DFT results

- MgGe2Te3 (Immm): r²SCAN+rVV10 main component Vzz of the EFG tensor at Mg 0.04 ×10²¹ V/m², EFG asymmetry parameter η at the Mg site 0.85, absolute value of the nuclear quadrupole coupling constant of magnesium 0.193 MHz, Mg NQR frequency ν_NQR (highest line) 0.052 MHz, main component Vzz of the EFG tensor at Ge -1.98 ×10²¹ V/m², EFG asymmetry parameter η at the Ge site 0.24
- orthorhombic Sc3GaAl3 (Imm2): r²SCAN main component Vzz of the EFG tensor at Ga 6.49 ×10²¹ V/m², EFG asymmetry parameter η at the Ga site 0.24, absolute value of the nuclear quadrupole coupling constant of gallium 26.8 MHz, Ga NQR frequency ν_NQR (highest line) 13.5 MHz
- rhombohedral Sr2NiP (R3m): r²SCAN+rVV10 main component Vzz of the EFG tensor at Ni 6.73 ×10²¹ V/m², EFG asymmetry parameter η at the Ni site 0.00, absolute value of the nuclear quadrupole coupling constant of nickel 26.4 MHz, Ni NQR frequency ν_NQR (highest line) 13.2 MHz, main component Vzz of the EFG tensor at P -1.17 ×10²¹ V/m², EFG asymmetry parameter η at the P site 0.00
- C8H8ClIO (P21/c): r²SCAN+rVV10 main component Vzz of the EFG tensor at O -16.8 ×10²¹ V/m², EFG asymmetry parameter η at the O site 0.90, absolute value of the nuclear quadrupole coupling constant of oxygen 10.4 MHz, O NQR frequency ν_NQR (highest line) 2.80 MHz, main component Vzz of the EFG tensor at I 102 ×10²¹ V/m², EFG asymmetry parameter η at the I site 0.03
- orthorhombic GdPd2Ge (Pnma): r²SCAN main component Vzz of the EFG tensor at Gd 7.75 ×10²¹ V/m², EFG asymmetry parameter η at the Gd site 0.75, absolute value of the nuclear quadrupole coupling constant of gadolinium 238 MHz, Gd NQR frequency ν_NQR (highest line) 130 MHz, main component Vzz of the EFG tensor at Pd -6.01 ×10²¹ V/m², EFG asymmetry parameter η at the Pd site 0.60
- monoclinic TlAgBe2Cl6 (C2/c): r²SCAN main component Vzz of the EFG tensor at Tl 6.77 ×10²¹ V/m², EFG asymmetry parameter η at the Tl site 0.72, main component Vzz of the EFG tensor at Ag -2.68 ×10²¹ V/m², EFG asymmetry parameter η at the Ag site 0.72, main component Vzz of the EFG tensor at Be -0.29 ×10²¹ V/m², EFG asymmetry parameter η at the Be site 0.65
- NiCu8Au2 (C2/m): r²SCAN main component Vzz of the EFG tensor at Ni -0.42 ×10²¹ V/m², EFG asymmetry parameter η at the Ni site 0.84, absolute value of the nuclear quadrupole coupling constant of nickel 1.66 MHz, Ni NQR frequency ν_NQR (highest line) 0.923 MHz
- tetragonal La2Rh3AuGa4 (P-4m2): r²SCAN main component Vzz of the EFG tensor at La 2.88 ×10²¹ V/m², EFG asymmetry parameter η at the La site 0.07, absolute value of the nuclear quadrupole coupling constant of lanthanum 14.4 MHz, La NQR frequency ν_NQR (highest line) 3.08 MHz